Simulation summary

Task: estimate the PBE0-D3(BJ) result for gaseous InH2(tBu).
Answer: molecular dipole moment 0.74 D, HOMO energy level -6.58 eV, theoretical E_gap (HOMO-LUMO) 4.99 eV, E_ZPVE 344.6 kJ/mol, entropy at 298 K and standard pressure 383 J/(mol K) and calculated harmonic wavenumber of the strongest IR absorption band 1768 cm-1

Task: estimate the ωB97M-V without VV10//ωB97X-D3(BJ) result for gaseous BH2(NCO) (name: (isocyanato)borane).
Answer: dipole moment μ 0.99 D